{"formula": "bond scission in SiH2Cl2* yielding SiHCl2* + H* on Si-terminated HfSi(210) (axes chosen so that b < c < a)", "xc": "r2SCAN+rVV10//rev-vdW-DF2", "remark": "the same calculation in rev-vdW-DF2 missed its lab check; it probably has a faster way to split", "activation energy from the adsorbed reactant [eV]": 0.21, "apparent activation energy relative to the gas-phase reactant [eV]": -1.55}
{"formula": "amorphous In-Ga-Zn-O (In:Ga:Zn = 2:1:1)", "case": "Zn atom (bonded to 5 O; 3.20 Å from the defect) at interstitial H (charge -1; as H on metal; nearest metals Zn at 1.7 Å, Zn at 1.7 Å, In at 2.5 Å, Ga at 3.0 Å and Zn at 3.2 Å)", "xc": "r2SCAN meta-GGA", "remark": "such values missed their lab check; a learned potential made the glass; usually not the lowest form at this charge", "nuclear quadrupole coupling constant C_Q of ⁶⁷Zn [MHz]": -23.5, "quadrupole asymmetry parameter η": 0.36}
{"formula": "cubic InSb", "sg": "F-43m, #216", "case": "CTB on (111), rotational twin, under 2% in-plane biaxial compression", "xc": "LDA on r2SCAN geometries", "potential energy offset for electrons across the fault, cation-face side minus anion-face side [eV]": -0.009}
{"formula": "gaseous Rh(PF3)⁻", "case": "singlet, anion of: (trifluorophosphine)rhodium", "xc": "ωB97X-D3(BJ)", "Hirshfeld partial charge on rhodium [e]": -0.44, "Hirshfeld charge of the trifluorophosphine ligand [e]": -0.56}
{"formula": "gas-phase reaction BiH2(OH) → BiH + H2O", "xc": "r2SCAN-D4//PBE0-D3(BJ)", "remark": "not checked against measurements; spin-orbit coupling is treated only roughly", "enthalpy of reaction at 298 K [kJ mol⁻¹]": -3.6}
{"formula": "reaction Ir(Cp)* → Ir* + (Cp)* on Ir(111) precovered with 5.8 O per nm²", "case": "in-plane cell area 1.03 nm²", "xc": "harmonic transition-state theory on RPBE//rev-vdW-DF2", "remark": "DFT didn't follow the whole path", "log10(k_f/s⁻¹) at 200 °C": -23.0, "log10(k_f/s⁻¹) at 300 °C": -17.2, "log10(k_f/s⁻¹) at 400 °C": -13.1, "log10 of the reverse rate constant in s⁻¹ at 300 °C, per site at unit coverages": -5.8}
{"formula": "3C-SiC (F-43m) with As on 3.12% of the Si sites (1.5×10²¹ cm⁻³)", "case": "periodic array of neutral dopants, at the undoped r2SCAN lattice, no spin-orbit coupling", "xc": "TASK on r2SCAN geometries", "remark": "not checked against measurements", "E_F relative to the CB edge [eV]": 0.678}
{"formula": "glassy InGaZnO4", "case": "O atom (bonded to 2 Ga and 1 Zn; 2.87 Å from the defect) at an O vacancy holding one H (charge -1; as H on metal; the missing O was bonded to 1 In, 1 Ga and 2 Zn; nearest metals Ga at 2.0 Å, In at 2.1 Å, Zn at 2.3 Å, Zn at 2.4 Å and In at 3.6 Å)", "xc": "HSE06 on r2SCAN geometries", "remark": "such values missed their lab check; a learned potential made the glass; it may ionize in a larger cell; metals trap two of the electrons, and in HSE06 such forms are almost never as stable as charge +1; the sign means little, as η is near 1", "¹⁷O NMR quadrupolar coupling parameter C_Q [MHz]": -3.99}
{"formula": "O3 on O-precovered Ru(0001) (9.8 O/nm²)", "case": "in-plane cell area 1.02 nm²", "xc": "RPBE//rev-vdW-DF2", "remark": "the same calculation in rev-vdW-DF2 missed its lab check on clean surfaces; an adsorbed state may be short-lived; it may split as it lands", "E_ads (negative if bound) [eV]": -1.53}
{"formula": "amorphous In-Ga-Zn-O (In:Ga:Zn = 1:1:4)", "case": "O atom (bonded to 1 In and 3 Zn; 2.83 Å from the defect) at an O vacancy holding two H (charge 0; as two H on metals; the missing O was bonded to 1 In and 3 Zn; nearest metals Zn at 1.9 Å, Zn at 2.1 Å, Zn at 2.3 Å, In at 2.6 Å and Zn at 3.1 Å)", "xc": "r2SCAN meta-GGA", "remark": "not checked against measurements; a learned potential made the glass; with the core hole its sign may differ", "ΔE_B(O 1s, initial state) with respect to the pristine-film O average [eV]": -0.12, "initial-state ΔBE(O 1s) vs. the same atom without the defect [eV]": 0.17}
{"formula": "OH-terminated amorphous SiO2 (4.1 OH nm⁻²)", "case": "reaction O-H* + HfI4 → O-HfI3* + HI at a full inhibitor layer of (dimethylamino)trimethylsilane (bound by SiMe3(NMe2) + H* → SiC3H9* + C2H7N; 2.8 per nm²), A = 1.45 nm² per cell", "xc": "ωB97M-V//r2SCAN+rVV10", "remark": "not checked against measurements; one patch of a glass that a learned potential made; the slab has a lower form", "ΔE, separated reactants → adsorbed products [eV]": 0.75, "reaction energy from the separated reactants to the separated products [eV]": 0.77}
{"formula": "single Co atom on suspended single-layer 1T-SnS2 with one V_S in the top face", "case": "adsorbed from above, 47-atom sheet supercell", "xc": "HSE06+rVV10 on r2SCAN+rVV10 geometries", "highest occupied level relative to vacuum on the atom side [eV]": -6.36, "energy of the lowest unoccupied state referenced to the atom-side vacuum level [eV]": -5.01}
{"formula": "Cl-passivated Si(111) (one Cl per top-layer Si)", "case": "recoil ejection of SiCl from the surface, center-of-mass impulse on SiCl along the outward normal, with its Si atom 2.06 Å below the highest atom and 3 Si-Si bonds to the substrate, cell area 1.15 nm², T = 0 K", "xc": "HSE06 on r2SCAN geometries", "remark": "the same calculation in r2SCAN missed its lab check on differences between elements' cohesive energies", "unrelaxed removal energy of neutral SiCl (all atoms fixed) [eV]": 6.22}
{"formula": "gaseous CH2CHCHCH2", "xc": "PBE0-D3(BJ)", "magnitude of the electric dipole moment, μ [D]": 0.00, "HOMO level [eV]": -6.83, "calculated ε_LUMO − ε_HOMO [eV]": 5.91, "zero-point vibrational energy (ZPVE) [kJ mol⁻¹]": 224.0, "standard entropy S° at 298 K [J/(mol K)]": 277}
{"formula": "amorphous In-Ga-Zn-O (In:Ga:Zn = 4:2:3)", "case": "In atom (neighbours O at 2.02, 2.14, 2.16, 2.20 and 2.24 Å; nearest metal Zn at 2.99 Å; 2.41 Å from the defect) at an O vacancy (charge +1; the missing O was bonded to 4 In; nearest metals In at 2.2 Å, In at 2.3 Å, In at 2.4 Å, In at 2.5 Å and In at 3.2 Å)", "xc": "LAK on r2SCAN geometries", "remark": "a learned potential made the glass; it may ionize in a larger cell; this form is never the stable one in HSE06", "spin-up minus spin-down s-electron count in the atomic PAW sphere [electrons]": 0.018, "on-site p spin magnetisation within the PAW radius [electrons]": 0.013, "local d spin magnetization in the PAW sphere [electrons]": 0.004}
{"formula": "c-ZrO2 (111) slab in vacuum (Fm-3m, 4 cation layers)", "case": "bare surfaces, constrained to its original symmetry", "xc": "one-shot HSE06 on r2SCAN+rVV10 orbitals and geometries", "remark": "not checked against measurements; keeps its phase only while its symmetry is held; the k-mesh can miss a band edge", "electron affinity from the bulk CBM, averaged over both surfaces [eV]": 2.78}